r2SCAN + spin-orbit coupling predicts that tetragonal Cr₂PdV₃ (space group P4/mmm) has a magneto-crystalline anisotropy energy density K_MCA of -0.52 MJ/m³, an E_MCA of -0.052 meV per magnetic atom and a spin-only magnetisation of 0.16 T.